DFT results

Crystal; Symmetry; System; Theory; Theoretical bandgap energy [eV]
Ba₂TiMoO₆; P4/mmm; -; r2SCAN+rVV10; 0.00
B₃Sb₂As; Imm2; +1.5% equibiaxial strain in (001), other strain components zero; GGA-PBEsol; 0.57